DFT results

Calculations on Sc3Te2Se [C2/m, No. 12] with r2SCAN+rVV10 yield a modulus of rigidity (G) of 39 GPa and a Young's modulus of 100 GPa.
Calculations on Sc4CS2 [Cmmm, No. 65] with r2SCAN+rVV10 yield a modulus of rigidity (G) of 67 GPa and a Young's modulus of 162 GPa.
Calculations on Ca2Zn6Al [R-3m, No. 166] with r2SCAN+rVV10 yield a modulus of rigidity (G) of 44 GPa and a Young's modulus of 108 GPa.
Calculations on red bronze KMo3O9 with DFT-r2SCAN yield a modulus of rigidity (G) of 32 GPa and a Young's modulus of 78 GPa.
Experiment gives SiO2 (amorphous, fused quartz) a shear modulus of 31 GPa (293 K). Experiment gives SiO2 (amorphous, fused silica) a Young's modulus of 73.1 GPa (298 K). With DFT-r2SCAN, we obtain for moganite (SiO2) a modulus of rigidity (G) of 29 GPa and a Young's modulus of 64 GPa.
Calculations on Ta4In [R-3m, No. 166] with DFT-r2SCAN yield a modulus of rigidity (G) of 53 GPa and a Young's modulus of 146 GPa.
With DFT-PBEsol, we obtain for Sc9Al3O2 [P-3m1, No. 164] a modulus of rigidity (G) of 57 GPa and a Young's modulus of 143 GPa.
With DFT-r2SCAN, we obtain for Mn3Ga2Al2 [P4/mmm, No. 123] a modulus of rigidity (G) of 65 GPa and a Young's modulus of 153 GPa.
Calculations on Re2RhPt8 [C2/m, No. 12] with DFT-r2SCAN yield a modulus of rigidity (G) of 119 GPa and a Young's modulus of 314 GPa.
Calculations on Zr4GeN2 [Cmcm, No. 63] with DFT-r2SCAN yield a modulus of rigidity (G) of 96 GPa and a Young's modulus of 245 GPa.
With r2SCAN+U, we obtain for Cu2NiMnO4 [P2/m, No. 10] a modulus of rigidity (G) of 57 GPa and a Young's modulus of 153 GPa.
With DFT (LDA), we obtain for AlTa11N12 [R32, No. 155] a modulus of rigidity (G) of 240 GPa and a Young's modulus of 589 GPa.
Calculations on AgTa2Te4 [C2/m, No. 12] with r2SCAN+rVV10 yield a modulus of rigidity (G) of 18 GPa and a Young's modulus of 49 GPa.
With DFT-r2SCAN, we obtain for CuGeAsS [R3m] a modulus of rigidity (G) of 40 GPa and a Young's modulus of 101 GPa.
Calculations on HfZn2Al [P4/mmm, No. 123] with DFT-r2SCAN yield a modulus of rigidity (G) of 80 GPa and a Young's modulus of 194 GPa.
Calculations on CaLaNi [Cmcm, No. 63] with DFT-r2SCAN yield a modulus of rigidity (G) of 11 GPa and a Young's modulus of 30 GPa.
Calculations on SrAu2O4 [I41/a, No. 88] with r2SCAN+U yield a modulus of rigidity (G) of 45 GPa and a Young's modulus of 119 GPa.
With DFT-r2SCAN, we obtain for BaMgO2 [P3121, No. 152] a modulus of rigidity (G) of 43 GPa and a Young's modulus of 110 GPa.
Calculations on TiF3 [C2/c] with r2SCAN+U yield a modulus of rigidity (G) of 23 GPa and a Young's modulus of 48 GPa.
With DFT-r2SCAN, we obtain for Cu2MnSnTe4 [I-42m] a modulus of rigidity (G) of 20 GPa and a Young's modulus of 52 GPa.
With r2SCAN+U, we obtain for MgCoAs2O7 [P21/c, No. 14] a modulus of rigidity (G) of 49 GPa and a Young's modulus of 127 GPa.
Calculations on Cr3N2 [R-3c, No. 167] with DFT-r2SCAN yield a modulus of rigidity (G) of 116 GPa and a Young's modulus of 288 GPa.
With DFT-r2SCAN, we obtain for Tm2Ir2Cu [Immm, No. 71] a modulus of rigidity (G) of 44 GPa and a Young's modulus of 120 GPa.
Calculations on HfZr3BN3 [Pm-3m, No. 221] with r2SCAN+rVV10 yield a modulus of rigidity (G) of 166 GPa and a Young's modulus of 405 GPa.